DFT results

compound  space group  case  functional  remark  WF [eV]
AuCuZn2(100)  Pmmn  slab thickness = 11.0 Å  r2SCAN  -  4.75
CaIrInGa2Al(001)  Pmma  slab thickness = 21.3 Å  r2SCAN  -  3.19
Cr4AuGeC2(11-20)  P-6m2  slab thickness = 5.8 Å  HSE06  doubtful  4.35
Ni4Zn  I4/m  (110) surface, 7.8 Å film  r2SCAN  doubtful  4.40
MgScCu2(10-10)  P6_3/mmc  slab thickness = 3.8 Å  PBEsol  -  3.47
RuRh4Pt4  -  (100) film, about 8 Å thick (on the ordered crystal's own axes), with Ni for the outermost Pt  HSE06  -  4.21
V4NiGa(010)  Cmmm  slab thickness = 12.4 Å  HSE12  -  4.55
SrRuSi3  I4mm  (100) surface, 8.4 Å film  MGGAC  -  3.55
PdAg2  Pnma  (001) surface, 4.5 Å film  PBEsol  doubtful  4.85
Ni3AuZn2(110)  P4/mmm  slab thickness = 4.0 Å  optPBE-vdW  -  4.87
CaYPt2(110)  P4/mmm  slab thickness = 9.8 Å  PBEsol  -  3.18
Zr3In  -  (0001)-cut slab, thickness ≈ 10 Å, Al substituted for the outermost In  PBEsol  -  4.04
MgCuP(10-10)  P6_3mc  slab thickness = 3.4 Å  PBEsol  doubtful  4.18
RuCo4Al5  -  (101) film, about 11 Å thick ({510} on the underlying cubic axes), with Ge for the outermost Al  HSE06  doubtful  4.53
TiZnGa  P63/mmc  (11-20) surface, 6.3 Å film  r2SCAN  -  4.68
RuB  -  (10-10) film, about 12 Å thick, with C for the outermost B  HSEsol  -  5.22
Sc5Ru4In  P4/mmm  (101) surface, 12.6 Å film  r²SCAN+rVV10  -  3.73
GdAgSi  P-62m  (10-10) surface, 18.1 Å film  HSEsol  doubtful: the k-mesh, or the interpolation on it, may be too coarse  2.81
HfCoSi(100)  P4/nmm  slab thickness = 11.1 Å  PBEsol  -  4.13
CaVGe3(10-10)  P6_3/mmc  slab thickness = 5.3 Å  LDA  -  4.04
BaCuAlSi2(100)  I-4m2  slab thickness = 8.7 Å  LDA  -  3.59
Co4Ni5(001)  I4/mmm  slab thickness = 6.9 Å  PBEsol  -  4.90
ScNbSi(100)  I4/mmm  slab thickness = 7.7 Å  mBEEF  -  3.63
BaRhTeO6  -  (11-20)-cut slab, roughly 8 angstroms thick, using the ordered phase's crystallographic axes  HSE06  -  5.52
FeCo6Pd(11-20)  P3m1  slab thickness = 5.0 Å  HSE06  doubtful: the run may have ended in a false, metastable or unconverged electronic or spin state  4.37
Hf2Se  -  (0001) film, about 12 Å thick, with Ti for the outermost Hf  HSE06  doubtful  3.48
LaIrSn3  -  (100) film, about 10 Å thick (on the ordered crystal's own axes)  PBEsol  -  4.15
La2ScTe2S2(100)  I4/mmm  slab thickness = 4.8 Å  HSE06  -  3.24
TaNbMoCr(110)  F-43m  slab thickness = 4.4 Å  PBEsol  -  4.52
ZrCo2P2  P-3m1  (11-20) surface, 5.4 Å film  r2SCAN  -  4.32
TiRuFeAl(110)  F-43m  slab thickness = 6.3 Å  BEEF-vdW  -  4.70
HfTi2Sb(010)  Cmcm  slab thickness = 10.0 Å  r2SCAN  -  3.21